{"compound": "monoclinic ZrO2", "system": "(C(O)–Cl(O)) defect complex, charge -2, spin 1/2, on the O site with 4 Zr at a mean 2.21 Å and the O site with 3 Zr at a mean 2.09 Å, about C1 symmetry, nucleus: Zr with 7 O at 2.06 to 2.29 Å, 5.55 Å from the atom with the most spin", "method": "hybrid DFT (HSE06)", "remark": "hardly checked against measurements for such a metal; the orbital term is left out, and may be large; the isotropic part lacks core polarization", "axial ⁹¹Zr hyperfine coupling b (A∥ = a + 2b) [MHz]": 0.33}
{"compound": "ordered Hf0.5Zr0.5O2", "space_group": "Pc, no. 7", "system": "(Ga(Hf)–Y(Hf)) defect complex, polar orthorhombic phase, Hf and Zr in alternate (001) planes, charge -1, spin 1/2, about C1 symmetry, nucleus: Zr with 7 O at 2.02 to 2.27 Å, 2.27 Å from the atom with the most spin", "method": "DD-PBE0 on HSE06 geometries", "remark": "a lower, rearranged state exists; the isotropic part lacks core polarization", "axial ⁹¹Zr hyperfine coupling b (A∥ = a + 2b) [MHz]": 0.24}
{"compound": "zircon (ZrSiO4)", "system": "(Al(Si)–N(O)) defect complex, charge +3, spin 1/2, about C1 symmetry, nucleus: Zr with 8 O at 2.02 to 2.44 Å, 3.31 Å from the atom with the most spin", "method": "r2SCAN on HSE06 geometries", "remark": "the isotropic part lacks core polarization; in a test radical the isotropic part was over 25% off the all-electron value", "axial ⁹¹Zr hyperfine coupling b (A∥ = a + 2b) [MHz]": -3.36}